(2×2)-O/Ru(0001) (0.25 ML, hcp hollow), surface O atom (bonded to 3 Ru, and to In of the adsorbate; 0.1 Å above the adsorbate-free surface's top heavy atom) beside the adsorbed product of the step InMe3 → InMe2* + Me*, coverage 0.99 per nm² by r²SCAN+rVV10 (remark: the product may have lower forms) -> shortest bond length O-Ru 2.07 Å, longest bond length O-Ru 2.08 Å, bond length O-In (to the adsorbate) 2.15 Å